Simulation summary

When the removal of one surface atom as Ru(g) on ruthenium (10-10) surface, bare before adsorption, with 1.1 × 10¹⁴ S atoms/cm² adsorbed (0.92 nm² supercell) is calculated with r²SCAN+rVV10 (remark: not checked against measurements; an upper bound; its electronic state is in doubt; r2SCAN+rVV10's magnetism here may be an artefact), the lowest removal energy found among the sites, with any ligands supplied by the surface is 7.90 eV.